DFT results

We ran HSE on interstitial hydrogen near the SiO₂/Si(110) heterointerface (5.2 Å into the amorphous SiO2 from interface 2, bonded to 1 O at charge +1, bonded to 1 Si at charge -1) (remark: one site in one model; a metastable level; a lower state of another sort isn't counted; its depth differs with its charge; this method missed its lab check) and found that its ε(0/-1) − E_VBM, Si is 0.64 eV, its energy from the 0/-1 defect level up to the conduction band minimum of silicon is 0.49 eV, its (0/-1) charge transition level above the VBM of amorphous SiO₂ is 4.23 eV and its conduction band minimum of amorphous SiO₂ minus the (0/-1) charge transition level is 3.24 eV.